DFT results

With DFT (PBE), we obtain for Hf2 N2 Se1 in P-3m1, trigonal an E_form of -1.6 eV/atom.
With DFT (r2SCAN), we obtain for Au3 Na2 Zn14 in R-3m, rhombohedral an E_form of -0.1 eV/atom.
With DFT (r2SCAN), we obtain for Li3 O4 Sb1 in P2/c, monoclinic an E_form of -2.0 eV/atom.
Calculations on Ba1 Be1 Ge2 Te6 in P1, triclinic with r2SCAN+rVV10 yield an E_form of -0.5 eV/atom.
Calculations on B1 Cd2 Rh6 in Fm-3m, cubic with DFT (r2SCAN) yield an E_form of -0.2 eV/atom.
Calculations on LaTe in Pm-3m with DFT (PBE) yield an E_form of -1.5 eV/atom. When LaTe (Fm-3m) is measured, the formation enthalpy is -279.2 kJ/mol, or -1.447 eV/atom (298 K, Knudsen effusion mass spectrometry).
Calculations on B6 Co1 V2 in P6/mmm, hexagonal with DFT (PBE) yield an E_form of -0.5 eV/atom.
Calculations on Be12 Nb1 in I4/mmm, tetragonal with DFT (r2SCAN) yield an E_form of -0.2 eV/atom. Experimentally, it has a formation enthalpy of -29.8 kcal/mol (298 K).
Calculations on Mg2ZrBr6 in P3m1 with r2SCAN+rVV10 yield an E_form of -1.6 eV/atom.
With hybrid DFT (HSE06), we obtain for Br1 Cl2 Li6 N1 in C2/m, monoclinic an E_form of -1.3 eV/atom.
Calculations on Ca2Zn2HfN4 in R-3m with DFT (r2SCAN) yield an E_form of -1.1 eV/atom.
With r2SCAN+rVV10, we obtain for Al2 Cs2 O7 Sb2 in P-3m1, trigonal an E_form of -2.4 eV/atom.
With DFT (r2SCAN), we obtain for VFeCo3B5 in P21/m an E_form of -0.4 eV/atom.
With DFT (r2SCAN), we obtain for Ag1 O3 Ru1 in R-3c, rhombohedral an E_form of -0.7 eV/atom.
Calculations on Cu1 F6 Ga1 in P21/c, monoclinic with DFT (PBE) yield an E_form of -2.0 eV/atom.
Calculations on Al3 La4 Zn1 in Amm2, orthorhombic with DFT (r2SCAN) yield an E_form of -0.4 eV/atom.